Simulation summary

A native oxygen interstitial in α-Al2O3 (R-3c, #167) (charge -1, spin 1/2, about C2 symmetry, nucleus: Al with 6 O at 1.82 to 2.02 Å, 3.95 Å from the atom with the most spin, mean of 2 alike) was studied in r²SCAN on HSE06 geometries (remark: this charge is never the stable one), where its ²⁷Al C_Q equals -8.48 MHz and its spin density integrated over the atom's Voronoi cell equals 0.003 electrons.